DFT results

Calculations on a 2D sheet of monoclinic HfSnSe4 in No. 12 (1 layer) with PBE+D3(BJ) yield a cleaving energy of 0.4 J/m2.

With LDA, we obtain for the tetragonal Ag2HgSiTe4 (100) surface in No. 121 (9.3 Å film) an average nearest-neighbor distance ⟨dNN⟩ of 2.580 Å, a film thickness t from the outermost nuclear positions of 9.490 Å and a minimum interatomic distance of 2.456 Å.